Computed values

With DFT-PBE, we obtain for CsTaO₃ (cesium tantalate) in C2/m a calculated band gap of 3.50 eV.
With hybrid DFT (HSE06), we obtain for CsMgSb in P6₃/mmc a calculated band gap of 1.46 eV.
With hybrid DFT (HSE06), we obtain for Tl₂PdI₄Cl₂ in Pc a calculated band gap of 0.89 eV.
Calculations on K2Pb2TeSe2 in I212121 with hybrid DFT (HSE06) yield a calculated band gap of 1.34 eV.
With hybrid DFT (HSE06), we obtain for LiBiF₄ in I4₁/a a calculated band gap of 6.26 eV.
With hybrid DFT (HSE06), we obtain for Cr₂TaWO₈ in Imm2 a calculated band gap of 1.66 eV.
Calculations on Li₂Pd₃O₇ in C2/m with DD-r2SCANH with spin-orbit coupling yield a calculated band gap of 2.63 eV.
Calculations on Y2ZrO4Te in P4/mmm with DFT (r2SCAN) yield a calculated band gap of 1.36 eV.
With hybrid DFT (HSE06), we obtain for Sr3As4 in Fdd2 a calculated band gap of 1.14 eV.
With r2SCAN+rVV10, we obtain for CaMnNi₄As₄ in I4̄m2 a calculated band gap of 0.00 eV.
With G0W0 with spin-orbit coupling, we obtain for IrTeBr in C2/m a calculated band gap of 1.37 eV.
Calculations on RbTlBi2S4 in R-3m with hybrid DFT (HSE06) yield a calculated band gap of 1.24 eV.